AlGa8Ni6 (R-3), point defect Ge_{Ga} (6-fold site), 1-in-16 replacement by SevenNet-0 (machine-learned potential) => substitution energy E_sub 0.2 eV
BaTiAs2O8 (C2/m), neutral Ti-on-As antisite, 36-atom cell by HLE16 => net spin magnetisation per cell 1.001 μB, highest spin magnetic moment among all atomic sites 0.168 μB
tin monoselenide (SnSe), (110) film, ~8 Å thick, outermost Se replaced by S by DFT (PBEsol) => mean distance to the closest neighbouring atom 2.710 angstrom, geometric thickness (center to center of the outermost atoms) 6.277 angstrom, distance from a substituent to the closest unsubstituted atom of the slab 2.659 angstrom
AlScY2O6 (R-3) by MACE-MPA-0 (machine-learned potential) => C44 58.97 GPa, Poisson's ratio from the Hill-averaged bulk and shear moduli 0.277, polycrystalline longitudinal sound velocity 7.035 km/s, aggregate shear-wave velocity VS 3.908 km/s, Debye temperature (elastic) 571.0 K
VNbO4 (P2/c) by r2SCAN meta-GGA => highest spin magnetic moment among all atomic sites 1.595 μB
Sc2BiSbO8 (Cmmm), (010) surface, 10.4 Å film by DFT-LDA => ionization energy 7.5 eV
CuCo (R-3m), (11-20) slab, 6.2 Å thick film by DFT (PBEsol) => γ_surf 2.4 J m-2
BeMgGe2P4 (I-4) by DFT (PBEsol) => K0 78 GPa
Cu2YCaGe2 (P-3m1), point defect Y_{Cu}^{×}, calculated in a cell of 24 atoms by HSE06 hybrid DFT => DOS within ~0.4 eV of EF 0.261 states/eV per atom
plutonium oxybromide (PuOBr) (P4/nmm), (100) slab, 4.0 Å thick film by PBEsol+U (remark: doubtful: it includes the strain energy of another functional's geometry) => γ_surf 0.4 J m-2
CaPdCuGa (R3m), neutral Ca-on-Pd antisite, 32-atom cell by r2SCAN meta-GGA => DOS within ~0.4 eV of EF 0.433 states/eV per atom
HgZn4S3Te2 (Cm), (010) surface, 8.1 Å film by HISS => ionization energy 6.4 eV
Ag4RuY5 (P4/mmm) by MACE-MPA-0 (machine-learned potential) => ΔHf -0.4 eV/atom
Pd2LaMg2 (I4/mmm), (100) slab, 10.3 Å thick film by DFT (PBEsol) => calculated Eg 0.0 eV
InPd2AgNi (Cm) by r2SCAN meta-GGA => a 5.058 angstrom, b lattice parameter 2.919 angstrom, c-axis length 11.11 angstrom, mass density 10.12 g/cm^3, mean distance to the closest neighbouring atom 2.676 angstrom, average distance from Ni to its 12 nearest neighbors 2.749 angstrom
Cd2MgCl6, sheet by DFT (PBEsol) => ionization energy 7.9 eV
Nb2ZrC2, (100) film, film thickness ~10 Å, plane indexed on the ordered lattice, Si replacing the outermost C atoms by HISS => calculated Eg 0.0 eV
Sb2Se2Te (R-3m) by HSE06 hybrid DFT => calculated largest eigenvalue gap in the neighborhood of the Fermi level 0.793 eV, calculated E_gap (HOMO-LUMO) 0.793 eV
Heusler AlNi2Sc, point defect Zn_{Ni}, 1-in-16 replacement by MS0 => DOS within ~0.4 eV of EF 0.582 states/eV per atom
SnFBr (P21/m), sheet, 2 ML by HSEsol => calculated lowest direct bandgap 4.300 eV
Zn2SeMoO7 (P21), N substituting for O (site 6 of 7), 1 in 28 by HSE06 hybrid DFT => calculated largest eigenvalue gap in the neighborhood of the Fermi level 2.386 eV, calculated E_gap (HOMO-LUMO) 2.276 eV, net spin magnetisation per cell 1 μB, highest spin magnetic moment among all atomic sites 0.644 μB
U2Co2In (P4/mbm), (100) surface, 3.7 Å film by MACE-MPA-0 (machine-learned potential) => γ_surf 1.6 J m-2
Zn6CdO7 (Imm2), point defect v_{O}^{×} (site 2 of 4), 28-atom supercell, elemental reference states by DFT-LDA (remark: doubtful: it includes the strain energy of another functional's geometry) => ΔEf 4.7 eV
BaCuBiAs (P4/nmm), neutral As-on-Cu antisite, 32-atom cell, from the pure elements by HSE06 hybrid DFT (remark: doubtful: it includes the strain energy of another functional's geometry) => ΔEf 0.7 eV